Computed values

Crystal  System  Theory  Remark  log10(r/s⁻¹) for barrier crossing per vacant site from the gas at 1 Torr and 25 °C  log10(r/s⁻¹) for barrier crossing per vacant site from the gas at 1 Torr and 250 °C  log10(r/s⁻¹) for barrier crossing per vacant site from the gas at 1 Torr and 600 °C
Si(111) surface with each topmost Si atom bonded to one H atom  etch step (*Si)3Si• + CH3Cl(g) → (*Si)3SiCl + CH3(g) (the dangling bond taking Cl from CH3Cl), 1.15 nm² cell  transition-state theory on RPBE//r2SCAN+rVV10  r2SCAN+rVV10 missed its lab check on barriers; semilocal DFT tends to lower or remove radicals' barriers  -2.8  -0.1  1.7